DFT results

We ran DFT-r2SCAN on YNb$_2$Fe$_9$ intermetallic (No. 166) and found that its average Bader charge of Y is 1.64 e, its average Bader charge of Nb is 0.89 e and its average Bader charge of Fe is -0.38 e. When Sr$_4$AgF$_{10}$ (strontium silver fluoride) (No. 166) is calculated with DFT-r2SCAN, the average Bader charge of Ag is 1.31 e, the average Bader charge of Sr is 1.72 e and the average Bader charge of F is -0.82 e. We ran r²SCAN+rVV10 on Tl$_2$TiCl$_4$F$_2$ (No. 12) and found that its average Bader charge of Tl is 0.82 e, its average Bader charge of Ti is 2.27 e, its average Bader charge of Cl is -0.63 e and its average Bader charge of F is -0.69 e. We ran DFT-r2SCAN on WNi$_2$Pt$_6$ intermetallic (No. 12) and found that its average Bader charge of W is 1.34 e, its average Bader charge of Ni is 0.25 e and its average Bader charge of Pt is -0.31 e. When Ho$_5$Ru$_{19}$P$_{12}$ (holmium ruthenium phosphide) (No. 189) is calculated with DFT-r2SCAN, the average Bader charge of Ho is 1.69 e, the average Bader charge of Ru is -0.18 e and the average Bader charge of P is -0.41 e. When Mg3RuAg2In3 (P-62m) is calculated with DFT-r2SCAN, the average Bader charge of Mg is 1.55 e, the average Bader charge of Ru is -1.32 e, the average Bader charge of Ag is -1.30 e and the average Bader charge of In is -0.24 e. When C$_4$H$_{14}$Na$_2$O$_9$S$_4$ (No. 7) is calculated with r²SCAN+rVV10, the average Bader charge of Na is 0.90 e, the average Bader charge of H is 0.31 e, the average Bader charge of C is -0.12 e, the average Bader charge of O is -1.37 e and the average Bader charge of S is 1.67 e. When orthorhombic BaCl2 (Pnma) is calculated with r²SCAN+rVV10, the average Bader charge of Ba is 1.61 e and the average Bader charge of Cl is -0.81 e. When Ba2IrGa7 (P-4m2) is calculated with DFT-r2SCAN, the average Bader charge of Ba is 1.22 e, the average Bader charge of Ir is -1.15 e and the average Bader charge of Ga is -0.18 e. We ran DFT-r2SCAN on LaY2Ag (P4mm) and found that its average Bader charge of La is 0.51 e, its average Bader charge of Y is 0.60 e and its average Bader charge of Ag is -1.56 e. When Sr6Bi2NSe (P21/c) is calculated with r²SCAN+rVV10, the average Bader charge of Sr is 1.33 e, the average Bader charge of Bi is -2.17 e, the average Bader charge of N is -2.06 e and the average Bader charge of Se is -1.59 e. We ran r²SCAN+rVV10 on C$_{14}$H$_{17}$N$_3$O$_4$S (No. 2) and found that its average Bader charge of C is 0.36 e, its average Bader charge of H is 0.17 e, its average Bader charge of O is -1.18 e, its average Bader charge of N is -0.99 e and its average Bader charge of S is -0.17 e. When Rb$_3$CeNb$_2$O$_8$ (rubidium cerium niobium oxide) (No. 164) is calculated with r²SCAN+U, the average Bader charge of Rb is 0.86 e, the average Bader charge of Ce is 2.20 e, the average Bader charge of Nb is 2.64 e and the average Bader charge of O is -1.26 e. When KBeP3O9 (P212121) is calculated with DFT-r2SCAN, the average Bader charge of K is 0.91 e, the average Bader charge of Be is 1.78 e, the average Bader charge of P is 3.88 e and the average Bader charge of O is -1.59 e. When β-zirconium is calculated with DFT-r2SCAN, the average Bader charge of Zr is 0.00 e. When Rb$_4$La$_3$AcTe$_8$ (rubidium lanthanum actinium telluride) (No. 166) is calculated with r²SCAN+rVV10, the average Bader charge of Rb is 0.78 e, the average Bader charge of La is 1.77 e, the average Bader charge of Ac is 1.91 e and the average Bader charge of Te is -1.30 e. When ErCu4Cd (F-43m) is calculated with DFT-r2SCAN, the average Bader charge of Er is 1.57 e, the average Bader charge of Cu is -0.36 e and the average Bader charge of Cd is -0.11 e. When Eu$_3$Ga$_8$ intermetallic (No. 71) is calculated with DFT-r2SCAN, the average Bader charge of Eu is 1.32 e and the average Bader charge of Ga is -0.49 e. When V4Cr2Ga3N3 (C2/c) is calculated with DFT-r2SCAN, the average Bader charge of V is 1.25 e, the average Bader charge of Cr is 0.93 e, the average Bader charge of Ga is -0.59 e and the average Bader charge of N is -1.69 e. We ran DFT-r2SCAN on alpha-sodium orthophosphate (No. 114) and found that its average Bader charge of Na is 0.88 e, its average Bader charge of P is 3.84 e and its average Bader charge of O is -1.62 e. We ran r²SCAN+U+rVV10 on Rb$_2$VCl$_4$ (rubidium vanadium chloride) (No. 139) and found that its average Bader charge of Rb is 0.87 e, its average Bader charge of V is 1.45 e and its average Bader charge of Cl is -0.80 e. We ran r²SCAN+U on AgPuRuO$_6$ (silver plutonium ruthenium oxide) (No. 15) and found that its average Bader charge of Ag is 1.07 e, its average Bader charge of Pu is 2.57 e, its average Bader charge of Ru is 2.07 e and its average Bader charge of O is -0.95 e. We ran r²SCAN+rVV10 on GaGeAsSe (P3m1) and found that its average Bader charge of Ga is 0.83 e, its average Bader charge of Ge is 0.23 e, its average Bader charge of As is -0.33 e and its average Bader charge of Se is -0.73 e. When YMnCoSi$_2$ (yttrium manganese cobalt silicide) (No. 119) is calculated with DFT-r2SCAN, the average Bader charge of Y is 1.69 e, the average Bader charge of Mn is 0.30 e, the average Bader charge of Co is -0.47 e and the average Bader charge of Si is -0.76 e.